We ran r²SCAN on the hafnium zirconium titanium nitride HfZrTiN₂ (R3m, no. 160) and found that its density of states within about 0.2 eV of the Fermi level is 0.341 states/eV per atom, its Drude plasma energy (mean over directions) is 3.224 eV, its Drude plasma energy (in the basal plane) is 2.841 eV, its Drude plasma energy (along c) is 3.879 eV, its resistivity times mean free path, ρλ (mean over directions) is 20.43 10⁻¹⁶ Ω m² and its resistivity times mean free path, ρλ (in the basal plane) is 24.56 10⁻¹⁶ Ω m².

When GaAlB₂As₄ (Cm, no. 8) is calculated with PET-MAD-S 1.6 (machine-learned potential) (remark: without LO-TO splitting), the highest zone-center phonon is 622 cm⁻¹.

We ran HLE17 on the zinc tungsten nitride Zn₃WN₄ (I4̄2m, no. 121) and found that its electron effective mass is 0.69 electron masses.

We ran HSE on RbAlSbH (R3m, no. 160) and found that its calculated band gap is 2.46 eV.

When Cd2ICl3 (Cm) is calculated with r²SCAN, the electron effective mass is 0.36 electron masses.

When the calcium thallium bromide CaTl₂Br₄ (C2/m, no. 12) is calculated with r2SCAN+rVV10 (remark: doubtful: it relaxed to a cell whose proportions differ from the given one's by over 8%), the hole mass (harmonic mean over directions) is 1.108 m_e.

We ran BLYP+D3 on InGa5Sb6 (P3m1) (remark: doubtful: it includes the strain energy of another functional's geometry) and found that its formation energy is -0.20 eV per atom.

When intermetallic MoCo (P4/mmm, no. 123) (biaxial ε∥ = +1%, (001) plane) is calculated with r²SCAN, the volume is 12.8 Å³ per atom.

When the calcium zinc oxide CaZnO₂ (R3̄m, no. 166) is calculated with r2SCAN+D4, the electron effective mass is 0.55 electron masses.

When Hf2IrCo3 (R-3m) is calculated with PET-OMat-S (machine-learned potential), the lowest optical phonon at the zone centre (negative if imaginary) is 74.28 cm⁻¹.

When Lu2SnN (R-3m) is calculated with GGA-PBEsol, the volume is 18.5 Å³ per atom.

We ran GGA-PBEsol on AgInGeTe₂S₂ (C2, no. 5) and found that its calculated band gap is 0.88 eV.

When Ag (Fm-3m) (+2% uniaxial strain along [110]) is calculated with GGA-PBEsol, the density of states within about 0.2 eV of the Fermi level is 0.264 states/eV per atom, the mean Fermi velocity is 14.16 10⁵ m/s, the Drude plasma energy (mean over directions) is 9.192 eV, the resistivity times mean free path, ρλ (mean over directions) is 8.360 10⁻¹⁶ Ω m², the energy relative to the unstrained cell is 1.371 meV/atom and the uniaxial stress, positive in tension is 1.827 GPa. When unstrained Ag (Fm-3m) is measured, the plasma energy is 9.01 eV.

We ran GGA-PBEsol on ordered Mg₀.₂₅Zn₀.₇₅Te (P4̄m2, no. 115) (remark: without LO-TO splitting) and found that its highest zone-center phonon is 291 cm⁻¹.

When CdAlSbTe (R3m, no. 160) is calculated with r²SCAN, the calculated smallest direct gap is 1.430 eV.

We ran HSE on the aluminum boride Al₂B (P3̄m1, no. 164) and found that its calculated band gap is 0.00 eV.

We ran r²SCAN on the cesium gold fluoride CsAuF₄ (Immm, no. 71) and found that its volume is 18.9 Å³ per atom.

We ran r²SCAN on Li2S (Pnma) (-1.5% biaxial strain in the (100) plane, other dimensions held) and found that its energy relative to the unstrained cell is 2.282 meV/atom and its mean in-plane stress, positive in tension is -1.770 GPa.

We ran r²SCAN on Sn₂Ge₂STe₃ (R3m, no. 160) and found that its hole mass (harmonic mean over directions) is 0.326 m_e.

When intermetallic CuPt₄ (I4/m, no. 87) (biaxial ε∥ = -1.6%, (001) plane) is calculated with r²SCAN, the lattice constant a is 6.034 Å, the lattice constant c is 3.984 Å, the density is 19.32 g/cm³, the mean distance to the nearest neighbour is 2.663 Å, the shortest distance from Cu to its first shell of neighbours is 2.663 Å and the longest distance from Cu to its first shell of neighbours is 2.766 Å.

When Cu₂In₂SO₃ (Cm, no. 8) is calculated with GGA-PBEsol (remark: doubtful: the cells may differ in a second way, such as a distortion that only some of them made, so their differences needn't come from the stated change), the volume is 14.5 Å³ per atom.

When intermetallic CaYCdAg (F4̄3m, no. 216) is calculated with MACE-MPA-0 (machine-learned potential), the shear modulus (Hill average) is 23.69 GPa, the Young's modulus (Hill average) is 60.64 GPa, the elastic constant C11 is 68.03 GPa, the elastic constant C12 is 34.81 GPa, the elastic constant C44 is 30.06 GPa and the Poisson's ratio (Hill average) is 0.280.

We ran optB88-vdW on AuPSeS (P1, no. 1) and found that its energy of mixing from AuPS2 and AuPSe2 in the Pm structure is 1.533 meV/atom.

When A15 V₃Ge (Pm3̄n, no. 223) (-1.5% strain along [001], no Poisson relaxation) is calculated with HSE12s, the density of states within about 0.2 eV of the Fermi level is 0.788 states/eV per atom, the energy relative to the unstrained cell is 0.252 meV/atom and the uniaxial stress, positive in tension is -3.929 GPa.